First-principles data

Formula & System & Theory & Remark & Result \\
\hline
amorphous SiO$_{2}$ slab bearing 4.1 OH per square nanometer of surface & band of the rock of CH3 bonded to N (mixed with the rock of CH3 bonded to C; the higher in wavenumber of 2 such; 2 modes per cell) at the reacting site before the step (O)2Hf(NEtMe)2* + H2O → (O)2Hf(NEtMe)(OH)* + HNEtMe (earlier: Hf(NEtMe)4 binds at O-H and loses NEtMe as HNEtMe, then the grafted group loses NEtMe as HNEtMe to another O-H), in-plane cell area of 1.5 nm² & rev-vdW-DF2 & not checked against measurements; one small patch, and a learned potential made the glass & I$_{IR}$ per cell (E ⊥ surface) 29 km/mol \\
ZnEt2 adsorbed on zinc-blende ZnS(110), with one H2S for each top Zn, a third of them split into SH and H & molecularly adsorbed at 0.82 per nm² & r²SCAN+rVV10 & not checked against measurements & binding energy to the surface (negative if bound) -0.74 eV \\